Simulation summary

formula, space group, case, method, remark, result
ordered In₀.₂₅Ga₀.₇₅Se₀.₆₂₅S₀.₃₇₅, "P3m1, #156", -0.8% [112̄0] uniaxial strain, PBE+D3(BJ), -, volume 24.4 Å³/atom
Ta₂Nb₃MoC₆ (tantalum niobium molybdenum carbide), "P3m1, #156", -, DFT (PBEsol), -, incompressibility 334 GPa
Sr₂Ru₂N₃F₃, "Fmm2, #42", -, SCAN, doubtful: it includes the strain energy of another functional's geometry, formation energy -1.45 eV per atom
IrNiGeSi, "Pmn2₁, #31", "+3% shear, axes [010] and [001]", MACE-MPA-0 (machine-learned potential), -, total energy per atom referenced to zero strain 4.265 meV/atom; shear stress component 3.201 GPa
Na₆SbAsO₈, "P23, #195", -, DFT-LDA, -, m_e* 0.43 m_e
SrIn2, P63/mmc, +1% uniaxial strain along [1-100], PW91, -, density of states within about 0.2 eV of the Fermi energy 0.175 states/eV per atom
Zn₃S₂Se, "R3, #146", -, PET-MAD-S 1.6+D3(BJ) (machine-learned potential), -, volume 20.3 Å³/atom
SrHf₃O₆ (strontium hafnium oxide), "R32, #155", -, MACE-MPA-0 (machine-learned potential), without LO-TO splitting, highest optical phonon frequency at Γ 653 cm-1